Computed values

Compound  Symmetry  Theory  Excess enthalpy over a mechanical mixture of P63/mmc Ti2Ge and P63/mmc Ti2Pb [meV per atom]
Ti4PbGe  P-6m2  DFT (PBEsol)  56.05